According to PBEsol+DMFT, MoMnNi6 (space group P-6m2) has a largest long-lived d-shell local moment in the paramagnetic state of 3.613 Bohr magnetons and a largest instantaneous d-shell magnetic moment of 3.758 Bohr magnetons. According to PBEsol+DMFT, MnO$_{6}$Sc$_{2}$Ti (space group R3) has a largest long-lived d-shell local moment in the paramagnetic state of 4.787 Bohr magnetons and a largest instantaneous d-shell magnetic moment of 4.810 Bohr magnetons. At the PBEsol+DMFT level, ScPt2Co (space group P4/mmm) shows a largest long-lived d-shell local moment in the paramagnetic state of 1.301 Bohr magnetons, a largest instantaneous d-shell magnetic moment of 1.730 Bohr magnetons and a quasiparticle mass renormalisation of 3.419. At the PBEsol+DMFT level, Cu$_{5}$Mo (space group Cmmm) (using the MoNi$_{5}$ cell parameters) shows a largest long-lived d-shell local moment in the paramagnetic state of 0.558 Bohr magnetons, a largest instantaneous d-shell magnetic moment of 1.873 Bohr magnetons and a quasiparticle mass renormalisation of 1.227. At the PBEsol+DMFT level, Cs2MgCoAg2S4 (space group C222) shows a largest long-lived d-shell local moment in the paramagnetic state of 2.821 Bohr magnetons and a largest instantaneous d-shell magnetic moment of 2.859 Bohr magnetons. At the PBEsol+DMFT level, CoNi2Ga (space group P4/mmm) shows a largest long-lived d-shell local moment in the paramagnetic state of 0.872 Bohr magnetons, a largest instantaneous d-shell magnetic moment of 1.569 Bohr magnetons and a quasiparticle mass renormalisation of 2.224. At the PBEsol+DMFT level, MnS$_{3}$Se$_{3}$Sn$_{2}$ (space group Cm) (+1% equibiaxial strain in (001)) shows a largest long-lived d-shell local moment in the paramagnetic state of 3.430 Bohr magnetons and a largest instantaneous d-shell magnetic moment of 3.635 Bohr magnetons. At the PBEsol+DMFT level, Sc2TiN3 (space group P-3m1) shows a largest long-lived d-shell local moment in the paramagnetic state of 0.068 Bohr magnetons, a largest instantaneous d-shell magnetic moment of 1.371 Bohr magnetons and a quasiparticle mass renormalisation of 1.119. According to PBEsol+DMFT, PtRh$_{3}$Y$_{4}$ (space group P4/mmm) has a largest long-lived d-shell local moment in the paramagnetic state of 0.067 Bohr magnetons, a largest instantaneous d-shell magnetic moment of 1.179 Bohr magnetons and a quasiparticle mass renormalisation of 1.062. According to PBEsol+DMFT, CaNi$_{2}$O$_{3}$ (space group Pmmn) (using the CaCu$_{2}$O$_{3}$ cell parameters) has a largest long-lived d-shell local moment in the paramagnetic state of 1.836 Bohr magnetons and a largest instantaneous d-shell magnetic moment of 1.884 Bohr magnetons. According to PBEsol+DMFT, AgAu$_{2}$CoIn$_{2}$ (space group R3m) has a largest long-lived d-shell local moment in the paramagnetic state of 1.750 Bohr magnetons and a largest instantaneous d-shell magnetic moment of 1.905 Bohr magnetons. At the PBEsol+DMFT level, L12 CrPt3 (space group Pm-3m) (+3% biaxial strain in the (110) plane, other dimensions held) shows a largest long-lived d-shell local moment in the paramagnetic state of 3.690 Bohr magnetons and a largest instantaneous d-shell magnetic moment of 3.898 Bohr magnetons. At the PBEsol+DMFT level, Ti2PdAg (space group Fm-3m) shows a largest long-lived d-shell local moment in the paramagnetic state of 0.557 Bohr magnetons, a largest instantaneous d-shell magnetic moment of 1.750 Bohr magnetons and a quasiparticle mass renormalisation of 1.473. At the PBEsol+DMFT level, L10 FeNi (space group P4/mmm) (+4.5% shear deformation between [001] and [110]) shows a largest long-lived d-shell local moment in the paramagnetic state of 2.076 Bohr magnetons and a largest instantaneous d-shell magnetic moment of 2.499 Bohr magnetons. According to PBEsol+DMFT, Mn$_{4}$Pt$_{3}$ (space group R3) (remark: not the ground state) has a largest long-lived d-shell local moment in the paramagnetic state of 3.865 Bohr magnetons and a largest instantaneous d-shell magnetic moment of 3.974 Bohr magnetons. According to PBEsol+DMFT, Fe$_{5}$Sc$_{4}$Zr (space group P4/mmm) has a largest long-lived d-shell local moment in the paramagnetic state of 1.427 Bohr magnetons, a largest instantaneous d-shell magnetic moment of 2.140 Bohr magnetons and a quasiparticle mass renormalisation of 2.225.